DFT results

titanium atom replacing nickel at the Σ3 [1-10](112) symmetric tilt grain boundary in NiAl of CsCl type, substituting on the most open Ni site, one solute atom per 0.80 nm²
functional: r²SCAN
remark: not checked against measurements
bulk-to-segregation-site energy difference for the solute, substitutional in bulk NiAl as reference (negative = exothermic segregation): -0.67 eV